| Formula | System | Theory | Remark | Initial-state Zn 1s binding energy relative to the average for zinc in the defect-free film [eV] | Zn 1s BE shift (initial state only, same atom, defective minus pristine) [eV] |
|---|---|---|---|---|---|
| amorphous Ga-Zn oxide (Ga:Zn = 1:5) | Zn atom (bonded to 3 O and 1 H; to 4 O without the defect; 2.12 Å from the defect) at an O vacancy holding one H (charge +1; as H on metal; the missing O was bonded to 1 Ga and 2 Zn; nearest metals Ga at 1.7 Å, Zn at 1.9 Å, Zn at 2.1 Å, Ga at 3.2 Å and Zn at 3.2 Å) | r2SCAN meta-GGA | not checked against measurements; a learned potential made the glass; without the cell's charged background, about 0.2 eV higher per unit of positive charge; with the core hole its sign may differ | 0.79 | 1.11 |
| a-InZnO (In:Zn = 1:3) | Zn atom (bonded to 4 O; 3.53 Å from the defect) at two interstitial H from a split H2 (charge 0; as one H on metal and a hydroxyl; the metals nearest to either H are Zn at 1.6 Å, Zn at 1.7 Å, Zn at 2.5 Å, Zn at 2.5 Å and In at 2.7 Å) | r2SCAN meta-GGA | not checked against measurements; a learned potential made the glass; includes a lasting rearrangement of the glass; with the core hole its sign may differ | 0.05 | -0.15 |